Task: estimate the mBJ result for cubic MgZnGa$_4$O$_8$ (magnesium zinc gallium oxide) (F-43m, #216).
Answer: electron band mass 0.36 m0

Q: What does LDA give for the (11-20) rhombohedral Hg$_2$PBr surface (R3m, #160) (4.3 Å thick film)?
A: The EA is 3.69 eV.

Q: What does r²SCAN give for monoclinic Ga$_2$InPAs$_2$ (Cm, #8)?
A: The mean atomic volume is 23.7 Å³ per atom.

Q: What does r²SCAN give for the (100) face of orthorhombic KAuS (potassium gold sulfide) (Cmcm, #63) (9.4 Å thick film)?
A: The theoretical E$_g$^dir is 2.395 eV.

Q: What does PET-MAD-S 1.6 (machine-learned potential) give for cubic intermetallic SrLa$_2$In (Fm-3m, #225)?
A: The formation energy per atom is -0.20 eV atom⁻¹.

Q: What does GGA-PBE give for gallium incorporated on the titanium sublattice (GaTi) (site 2 of 2) in rhombohedral CuFeTi$_2$O$_6$ (copper iron titanium oxide) (R3, #146) (site fraction 1/8)?
A: The total magnetic moment per cell is 19 Bohr magnetons and the maximum local spin moment is 3.885 Bohr magnetons.

Q: What does SevenNet-0+D3(BJ) (machine-learned potential) give for tellurium incorporated on the chlorine sublattice (TeCl) in tetragonal LaOCl (site fraction 1/8)?
A: The substitution energy is 3.20 eV.

In experiments on undoped HfSiO4 (amorphous), the band gap is 6.0 eV.
Task: estimate the HSE06@PBE result for neutral antisite silicon on the hafnium sublattice (SiHf) in cubic HfSiO$_4$ (F-43m, #216) (supercell of 24 atoms).
Answer: theoretical largest gap near E$_F$ 6.141 eV and theoretical electronic gap between occupied and empty levels 6.141 eV

Task: estimate the GLLB-SC result for monoclinic Zn$_2$CdSSe$_2$ (Cm, #8).
Answer: electron band mass 0.13 m0

Task: estimate the LDA result for nitrogen incorporated on the oxygen sublattice (NO) (site 4 of 6) in trigonal MgZnO$_2$ (magnesium zinc oxide) (P3m1, #156) (with 5.56% nitrogen) (remark: doubtful: the moment doesn't fit the electron count, so bands are partly filled on this k-mesh).
Answer: total magnetic moment per cell 0.839 Bohr magnetons and maximum local spin moment 0.392 Bohr magnetons

Task: estimate the GGA-PBEsol result for a (110) film of KCl (about 9 Å thick, with Na for the outermost K).
Answer: theoretical bandgap energy 4.15 eV

Q: What does PET-OMat-S+D3(BJ) (machine-learned potential) give for neutral antisite selenium on the copper sublattice (SeCu) in stannite SnCdCu$_2$Se$_4$ (I-42m, #121) (vs. pure elements, 32 atoms/cell)?
A: The energy of formation is 1.23 eV.